DFT results

- bixbyite In2O3 [Ia-3], N on O's site next to interstitial H, charge +1, spin 1/2, about C1 symmetry, nucleus: In with 4 O at 2.07 to 2.23 Å and 1 N at 2.15 Å, 2.15 Å from the atom with the most spin: DD-PBE0 on HSE06 geometries (remark: this charge is never the stable one) indium-115 quadrupole coupling constant eQV_zz/h 156 MHz, integrated spin magnetization in the atom's Voronoi volume -0.007 electrons